We ran r2SCAN+rVV10 on wurtzite-structure AlN containing 16.7 at.% zinc and 16.7 at.% titanium relative to total cations (film orientation (0001), -3% biaxial strain, Al32Zn8Ti8N48 simulation cell, one quasi-random structure) (remark: the same calculation in HSE06 missed its lab check) and found that its computed band gap (counting any defect levels) is 1.38 eV.

We ran HSE06 on P_Se defect in a free-standing 2H-MoSe2 monolayer (remark: not checked against measurements) and found that its formation energy when neutral (from black P and solid Se) is 1.56 eV.